When an In atom (bonded to 6 O; to 5 O without the defect; 3.31 Å from the defect) at an O vacancy with one H 3.4 Å away (charge -1; as H on metal; the missing O was bonded to 2 In, 1 Ga and 1 Zn; the metals nearest to the vacant site are In at 1.9 Å, In at 1.9 Å, In at 2.5 Å, Zn at 2.5 Å and Ga at 3.3 Å) in amorphous In-Ga-Zn-O (In:Ga:Zn = 3:1:1) is calculated with r²SCAN (remark: not checked against measurements; a learned potential made the glass; metals trap two of the electrons, and in HSE06 such forms are almost never as stable as charge +1; without the cell's charged background, about 0.2 eV higher per unit of positive charge; with the core hole its sign may differ), the initial-state In 1s binding-energy shift (relative to its element's mean in the defect-free film) is -0.11 eV and the initial-state In 1s binding-energy shift (relative to the same atom without the defect) is -0.05 eV.